Task: estimate the HSE06-D3//r2SCAN+rVV10 result for H2O2* on rutile TiO2(110) chlorinated with 2.6 on-top and 2.6 bridging Cl per nm² (coverage 0.87 per nm², intact) (remark: not checked against measurements; depends on the slab's thickness; at best metastable, as a reacted form is lower in r2SCAN+rVV10).
Answer: adsorption energy (negative if bound) -1.15 eV

Q: What does r2SCAN+rVV10 with HSE06 band edges give for La on W's site in 2H-WSe2 in P63/mmc (remark: the carriers may be the host's own; not converged with the cell's size; this method missed its lab check on levels)?
A: The zero phonon line (electron capture at charge 0) is 1.04 eV.